First-principles data

monoclinic PdPt2Te4 [C2/m, No. 12] by r2SCAN → elastic constant (C11) 85.9 GPa, elastic constant (C12) 60.1 GPa, elastic constant (C13) 59.2 GPa, elastic constant (C22) 140 GPa, elastic constant (C23) 68.6 GPa, elastic constant (C33) 107 GPa
monoclinic antimony pentoxide [C2/c, No. 15] by r2SCAN → elastic constant (C11) 303 GPa, elastic constant (C12) 79.8 GPa, elastic constant (C13) 92.7 GPa, elastic constant (C22) 234 GPa, elastic constant (C23) 116 GPa, elastic constant (C33) 260 GPa
tetragonal MgPt5Si [P4/mmm, No. 123] by r2SCAN → elastic constant (C11) 305 GPa, elastic constant (C12) 192 GPa, elastic constant (C13) 153 GPa, elastic constant (C33) 301 GPa, elastic constant (C44) 84.4 GPa, elastic constant (C66) 134 GPa
orthorhombic AgAu3Zn2 [Cmmm, No. 65] by r2SCAN (remark: elastically unstable) → elastic constant (C44) 50.5 GPa, elastic constant (C55) 48.2 GPa, elastic constant (C66) -6.8 GPa
Sr4PtN [C2/c] by r2SCAN → elastic constant (C46) 2.0 GPa
rhombohedral Ba4N2F [R-3m, No. 166] by r²SCAN+rVV10 → elastic constant (C11) 64.3 GPa, elastic constant (C12) 23.4 GPa, elastic constant (C13) 14.3 GPa, elastic constant (C33) 46.1 GPa, elastic constant (C44) 0.7 GPa, elastic constant (C14) 0.2 GPa
monoclinic Co3Cr3Te2O16 [Cm, No. 8] by r²SCAN+U → elastic constant (C46) -2.0 GPa
La4Sb2O [I4/mmm] by r²SCAN+rVV10 → elastic constant (C11) 141 GPa, elastic constant (C12) 50.3 GPa, elastic constant (C13) 43.9 GPa, elastic constant (C33) 90.6 GPa, elastic constant (C44) 23.5 GPa, elastic constant (C66) 43.4 GPa
TaMnNiPt [Pmmm] by r2SCAN → elastic constant (C11) 280 GPa, elastic constant (C12) 165 GPa, elastic constant (C13) 156 GPa, elastic constant (C22) 302 GPa, elastic constant (C23) 160 GPa, elastic constant (C33) 389 GPa
monoclinic Sr2Ag2Al3 [C2/m, No. 12] by r2SCAN → elastic constant (C11) 84.5 GPa, elastic constant (C12) 30.2 GPa, elastic constant (C13) 23.6 GPa, elastic constant (C22) 113 GPa, elastic constant (C23) 42.1 GPa, elastic constant (C33) 99.3 GPa
CoIr2Te6 [C2/m] by r2SCAN → elastic constant (C46) 9.6 GPa
orthorhombic Zr3Ir2CuZnAl2 [Amm2, No. 38] by r2SCAN → elastic constant (C11) 176 GPa, elastic constant (C12) 144 GPa, elastic constant (C13) 146 GPa, elastic constant (C22) 245 GPa, elastic constant (C23) 91.3 GPa, elastic constant (C33) 246 GPa